We ran r²SCAN on diffusion of S through the fcc Au lattice (remark: this method missed its lab check) and found that its migration energy of the S–vacancy pair on Au sites is 0.50 eV and its migration barrier of the S interstitial or interstitialcy is 0.35 eV.